Simulation summary

Compound & Case & Functional & Remark & Result \\
\hline
bare Ru(0001) & reaction Ti(NMe2)4 → C8H23N4Ti* + H* (by C-H scission; Ti(NMe2)4 = tetrakis(dimethylamido)titanium) at a full inhibitor layer of butanethiol (bound by BuSH → C4H9S* + ½ H2; 5.7 per nm²), less one molecule per cell,, 1.57 nm² cell & r2SCAN+rVV10 & an unconfirmed saddle & q_B(reacting Ru, TS) from Bader charge analysis 0.01 e; q_B(reacting C, TS) from Bader charge analysis 0.54 e; q_B(reacting H, TS) from Bader charge analysis -0.18 e \\
amorphous SiO₂ surface bearing 4.1 OH groups per nm² & reaction O-H* + RuCp2 → O-Ru(C5H5)* + CpH (RuCp2 = bis(cyclopentadienyl)ruthenium) at a full inhibitor layer of trimethoxy(propyl)silane (bound by Si(nPr)(OMe)3 + H* → SiC5H13O2* + CH4O; 2.8 per nm²), less one molecule per cell,, 1.45 nm² surface unit cell & r2SCAN+rVV10 & one patch of a glass that a learned potential made; the slab has a lower form & q_B(reacting Ru, TS) from Bader charge analysis 0.74 e; q_B(reacting C, TS) from Bader charge analysis -0.18 e \\
bare Cu(111) surface & reaction RuO4 → RuO3* + O* at a full inhibitor layer of 3-hexyne (bound by hexyne → C6H9* + ½ H2; 2.7 per nm²), less one molecule per cell,, 1.48 nm² surface unit cell & r2SCAN+rVV10 & - & q_B(reacting Ru, TS) from Bader charge analysis 1.42 e; q_B(reacting O, TS) from Bader charge analysis -1.05 e \\
disordered RuO2 layer on Ru(0001), with 3.8 OH per nm² (a model of ruthenium's native oxide) & reaction HfCl4 → HfCl3* + Cl* at a full inhibitor layer of (dimethylamino)trimethylsilane (bound by SiMe3(NMe2) + H* → SiC3H9* + C2H7N; 2.5 per nm²), less one molecule per cell,, 1.57 nm² cell & r2SCAN+rVV10 & one patch of a glass that a learned potential made & q_B(reacting Ru, TS) from Bader charge analysis 1.18 e; q_B(reacting O, TS) from Bader charge analysis -1.06 e; q_B(reacting Hf, TS) from Bader charge analysis 2.51 e; q_B(reacting Cl, TS) from Bader charge analysis -0.49 e \\